rev-vdW-DF2 predicts that the reaction cyclo[C(CH2CH3)CH2CH2CH2CH2CH]* → cyclo[C(CH2CH3)CH2CH2CH2CHCH]* + H* on Ru(0001) has a breaking C-H bond distance at the TS of 1.46 angstrom, a ν_imag of the transition state (magnitude, slab frozen) of 806 cm^-1, a net atomic Bader charges summed over the adsorbate in the transition state of -0.24 e and a ZPE correction to Ea,fwd of -0.13 eV.